1. LiScTaCoCu2Al3 in Pm: GGA-PBEsol frequency of the lowest Γ-point optical mode (negative values denote imaginary frequencies) 111.1 cm-1
2. Pb2Sn4CdHgTe8 in Fmmm: GGA-PBEsol V/N 30.6 Å^3/atom
3. cadmium polonide (CdPo) in F-43m: DFT-LDA ΔHf -0.09 eV/atom
4. BaGa2Se2Te2 in Cccm: HISS frequency of the lowest Γ-point optical mode (negative values denote imaginary frequencies) 31.77 cm-1
5. ordered Sn0.75Ge0.25SSe in P2/m: r²SCAN+D3(BJ) V/N 23.9 Å^3/atom
6. NaGeP in P6_3mc: r²SCAN computed lowest direct bandgap 1.676 eV
7. W3Ir in Pm-3n: MACE-MPA-0 (machine-learned potential) bulk modulus K 402 GPa
8. ordered Mg0.2Hg0.8S0.8Te0.2 in I-4m2: MACE-MPA-0 (machine-learned potential) (remark: without LO-TO splitting) highest Γ-point phonon frequency 294 cm-1